At the r2SCAN+rVV10 with HSE06 band edges level, the TlI(010) [Cmcm]/InP(110) [F-43m] interface shows a hole barrier from TlI into InP of -0.471 eV and an electron barrier from InP into TlI of 0.397 eV.
At the r2SCAN+rVV10 with HSE06 band edges level, the SiGe(110) [F-43m]/WS2(0001) [P6_3/mmc] interface shows a hole barrier from SiGe into WS2 of 0.287 eV and an electron barrier from WS2 into SiGe of -0.209 eV.
At the r2SCAN+rVV10 with HSE06 band edges level, the BaNiF6(11-20) [R-3m]/CaZn2P2(0001) [P-3m1] interface shows a hole barrier from BaNiF6 into CaZn2P2 of -3.53 eV and an electron barrier from CaZn2P2 into BaNiF6 of -1.04 eV.
According to r2SCAN+rVV10 with HSE06 band edges, the MgWO4(110) [P2/c]/HfO2(110) [Pca2_1] interface has a hole barrier from MgWO4 into HfO2 of -0.512 eV and an electron barrier from HfO2 into MgWO4 of -1.74 eV.
According to r2SCAN+rVV10 with HSE06 band edges, the RbO(011) [Immm]/MoSe2(0001) [P6_3/mmc] interface has a hole barrier from RbO into MoSe2 of 0.300 eV and an electron barrier from MoSe2 into RbO of 2.40 eV.
At the r2SCAN+rVV10 with HSE06 band edges level, the Li2O(111) [Fm-3m]/ZnPdF6(01-12) [R-3] interface shows a hole barrier from Li2O into ZnPdF6 of 2.41 eV and an electron barrier from ZnPdF6 into Li2O of 5.17 eV.
According to r2SCAN+rVV10 with HSE06 band edges, the Ga4GeO8(001) [C2/m]/Ba3P4(110) [Fdd2] interface, lattice match 2 has a hole barrier from Ga4GeO8 into Ba3P4 of -3.77 eV and an electron barrier from Ba3P4 into Ga4GeO8 of -0.592 eV.
According to r2SCAN+rVV10 with HSE06 band edges, the Ba4Ta2O9(10-10) [P6_3/m]/ScAlN2(010) [Pmc2_1] [wurtzite (10-10)] interface has a hole barrier from Ba4Ta2O9 into ScAlN2 of -1.03 eV and an electron barrier from ScAlN2 into Ba4Ta2O9 of 0.362 eV.
According to r2SCAN+rVV10 with HSE06 band edges, C2/m Zn2V2O7(110) on R-3m B6P(10-11) has a hole barrier from Zn2V2O7 into B6P of -1.43 eV and an electron barrier from B6P into Zn2V2O7 of -1.18 eV.
According to r2SCAN+rVV10 with HSE06 band edges, Ama2 Sr2GeSe4(010) on P-4m2 AlInAs2(100) [zincblende (110)] has a hole barrier from Sr2GeSe4 into AlInAs2 of -1.08 eV and an electron barrier from AlInAs2 into Sr2GeSe4 of 0.158 eV.
According to r2SCAN+rVV10 with HSE06 band edges, the BiO2(001) [C2/c]/CaO2(001) [I4/mmm] interface, lattice match 2 has a hole barrier from BiO2 into CaO2 of -1.04 eV and an electron barrier from CaO2 into BiO2 of -3.84 eV.
According to r2SCAN+rVV10 with HSE06 band edges, the SrF2(111) [Fm-3m]/RbSmO2(0001) [R-3m] interface (remark: 4f levels left out) has a hole barrier from SrF2 into RbSmO2 of -6.91 eV and an electron barrier from RbSmO2 into SrF2 of -2.72 eV.
At the r2SCAN+rVV10 with HSE06 band edges level, the InGaP2(112) [P-4m2] [zincblende (110)]/Lu2O3(110) [Ia-3] interface shows a hole barrier from InGaP2 into Lu2O3 of 2.06 eV and an electron barrier from Lu2O3 into InGaP2 of -1.88 eV.
At the r2SCAN+rVV10 with HSE06 band edges level, the Rb2Se3(110) [Cmc2_1]/Ge(111) [Fd-3m] interface shows a hole barrier from Rb2Se3 into Ge of -1.25 eV and an electron barrier from Ge into Rb2Se3 of -0.379 eV.
According to r2SCAN+rVV10 with HSE06 band edges, the CaGa4O7(20-1) [C2/c]/TiS2(0001) [P-3m1] interface has a hole barrier from CaGa4O7 into TiS2 of -0.658 eV and an electron barrier from TiS2 into CaGa4O7 of 3.21 eV.
At the r2SCAN+rVV10 with HSE06 band edges level, R-3m BaTiF6(01-12) on Pnma P2O5(100) shows a hole barrier from BaTiF6 into P2O5 of 0.620 eV and an electron barrier from P2O5 into BaTiF6 of -0.350 eV.
At the r2SCAN+rVV10 with HSE06 band edges level, the CaO(100) [Fm-3m]/PtS(101) [P4_2/mmc] interface shows a hole barrier from CaO into PtS of -1.61 eV and an electron barrier from PtS into CaO of 2.13 eV.
At the r2SCAN+rVV10 with HSE06 band edges level, the Zn3P2(001) [P4_2/nmc]/Pb2ZrTiO6(110) [I4mm] [perovskite (100)] interface shows a hole barrier from Zn3P2 into Pb2ZrTiO6 of 3.01 eV.
According to r2SCAN+rVV10 with HSE06 band edges, Cmc21 HfGeTe4(010) on Fm-3m Rb2S(110) has a hole barrier from HfGeTe4 into Rb2S of 1.11 eV and an electron barrier from Rb2S into HfGeTe4 of -1.20 eV.
At the r2SCAN+rVV10 with HSE06 band edges level, Pnma SrCaGe(100) on P21/m TiS3(10-1) shows a hole barrier from SrCaGe into TiS3 of 0.462 eV and an electron barrier from TiS3 into SrCaGe of 0.232 eV.
At the r2SCAN+rVV10 with HSE06 band edges level, Fm-3m LiCl(100) on Fm-3m SrO(100) shows a hole barrier from LiCl into SrO of -0.371 eV and an electron barrier from SrO into LiCl of 2.75 eV.
At the r2SCAN+rVV10 with HSE06 band edges level, the BaTiO3(110) [P4mm]/Ba2ZrO4(001) [I4/mmm] interface shows a hole barrier from BaTiO3 into Ba2ZrO4 of -1.02 eV and an electron barrier from Ba2ZrO4 into BaTiO3 of -2.34 eV.
According to r2SCAN+rVV10 with HSE06 band edges, the BaMg2P2(0001) [P-3m1]/MoSe2(0001) [P6_3/mmc] interface, lattice match 2 has a hole barrier from BaMg2P2 into MoSe2 of 0.741 eV and an electron barrier from MoSe2 into BaMg2P2 of 1.10 eV.
At the r2SCAN+rVV10 with HSE06 band edges level, the CdSe(110) [F-43m]/BAs(110) [F-43m] interface shows a hole barrier from CdSe into BAs of -1.22 eV and an electron barrier from BAs into CdSe of -1.59 eV.
At the r2SCAN+rVV10 with HSE06 band edges level, the K2SO4(100) [Pnma]/WSe2(0001) [P6_3/mmc] interface shows a hole barrier from K2SO4 into WSe2 of -1.32 eV and an electron barrier from WSe2 into K2SO4 of 4.84 eV.
According to r2SCAN+rVV10 with HSE06 band edges, the ZrO2(100) [P4_2/nmc]/PtO2(100) [Pnnm] interface, lattice match 2 has a hole barrier from ZrO2 into PtO2 of -1.66 eV and an electron barrier from PtO2 into ZrO2 of 1.92 eV.
According to r2SCAN+rVV10 with HSE06 band edges, the Na2O(111) [Fm-3m]/Si(111) [Fd-3m] interface has a hole barrier from Na2O into Si of -0.497 eV and an electron barrier from Si into Na2O of 1.98 eV.
According to r2SCAN+rVV10 with HSE06 band edges, the Se(10-10) [P3_121]/BiVO4(110) [C2/c] interface has a hole barrier from Se into BiVO4 of 1.05 eV and an electron barrier from BiVO4 into Se of -0.518 eV.
At the r2SCAN+rVV10 with HSE06 band edges level, P-3m1 CaMg2As2(0001) on P63/mmc Al5C3N(0001) shows a hole barrier from CaMg2As2 into Al5C3N of 0.910 eV and an electron barrier from Al5C3N into CaMg2As2 of 0.451 eV.
According to r2SCAN+rVV10 with HSE06 band edges, F-43m BP(111)B on P63mc AlN(0001)A has a hole barrier from BP into AlN of 2.84 eV and an electron barrier from AlN into BP of -0.857 eV.
According to r2SCAN+rVV10 with HSE06 band edges, the GaP(110) [F-43m]/Cu3NbSe4(110) [P-43m] interface has a hole barrier from GaP into Cu3NbSe4 of -0.126 eV and an electron barrier from Cu3NbSe4 into GaP of -0.0619 eV.
According to r2SCAN+rVV10 with HSE06 band edges, Pnma LaBO3(101) on Fm-3m KCl(100) has a hole barrier from LaBO3 into KCl of 0.736 eV and an electron barrier from KCl into LaBO3 of 0.876 eV.